{"compound": "Sc2CF2", "space_group": "P-3m1", "method": "DFT-r2SCAN", "remark": "doubtful", "hole conductivity effective mass (directional harmonic mean) [mₑ]": 1.085}
{"compound": "CaCu2GeSe4", "space_group": "I-4", "method": "SOGGA", "remark": "doubtful", "hole conductivity effective mass (directional harmonic mean) [mₑ]": 0.351}
{"compound": "CsBe4As3", "space_group": "P4/mmm", "method": "DFT (LDA)", "hole conductivity effective mass (directional harmonic mean) [mₑ]": 0.238}
{"compound": "C4H10NO5Re", "space_group": "Pca21", "system": "at 1.5 GPa", "method": "HSE06+D3", "remark": "doubtful", "hole conductivity effective mass (directional harmonic mean) [mₑ]": 8.061}
{"compound": "C20H10N2", "space_group": "P-1", "system": "at 4 GPa", "method": "SCC-DFTB+LJ (tight binding)", "hole conductivity effective mass (directional harmonic mean) [mₑ]": 5.020}
{"compound": "strontium zirconium titanium oxide SrZrTi2O7", "space_group": "C2", "method": "r2SCAN-L", "remark": "doubtful", "hole conductivity effective mass (directional harmonic mean) [mₑ]": 3.302}
{"compound": "magnesium mercury beryllium telluride MgHg2Be2Te5", "space_group": "R3m", "method": "DFT-r2SCAN", "hole conductivity effective mass (directional harmonic mean) [mₑ]": 0.271}
{"compound": "InAl4P4As", "space_group": "I-4", "method": "PBEsol+D3(BJ)", "hole conductivity effective mass (directional harmonic mean) [mₑ]": 0.302}
{"compound": "Cd2HgZnS4", "space_group": "Pm", "method": "GLLB-SC", "hole conductivity effective mass (directional harmonic mean) [mₑ]": 0.411}
{"compound": "PbHg2ZnTe4", "space_group": "R3m", "method": "DFT-PBEsol", "remark": "doubtful: the gap is so narrow that the bands may be inverted", "hole conductivity effective mass (directional harmonic mean) [mₑ]": 0.155}
{"compound": "gold chloride AuCl3", "space_group": "P21/c", "system": "at 8 GPa", "method": "DFT (LDA)", "hole conductivity effective mass (directional harmonic mean) [mₑ]": 1.154}
{"compound": "CH2ClI", "space_group": "Pna21", "method": "rVV10", "hole conductivity effective mass (directional harmonic mean) [mₑ]": 2.668}
{"compound": "C3H5AuClN", "space_group": "P21/m", "method": "optB88-vdW", "hole conductivity effective mass (directional harmonic mean) [mₑ]": 3.670}
{"compound": "C10H7F2N3O", "space_group": "P-1", "system": "at 2 GPa", "method": "rVV10", "remark": "doubtful", "hole conductivity effective mass (directional harmonic mean) [mₑ]": 1.881}
{"compound": "cubic double perovskite Ba2ZnWO6", "method": "DFT-PBEsol", "remark": "doubtful", "hole conductivity effective mass (directional harmonic mean) [mₑ]": 0.828}
{"compound": "Na2LiSbSe4", "space_group": "I-4", "method": "DFT (LDA)", "hole conductivity effective mass (directional harmonic mean) [mₑ]": 0.870}